Calculated properties

* clean monoclinic HfO<sub>2</sub>(001) substrate after Cl<sub>2</sub> adsorption, coverage 0.95 per nm², intact: r2SCAN+rVV10 (remark: partly dissociated, with a bond stretched by over 18%; the surface is metastable, as it has a lower form; at best metastable, as a reacted form is lower in r2SCAN+rVV10; a bond of the surface opens) closest bonding distance of adsorbate Cl to surface Hf 2.58 Å, closest bonding distance of adsorbate Cl to surface O 1.89 Å, largest Cl-Cl bond length change upon adsorption 0.399 Å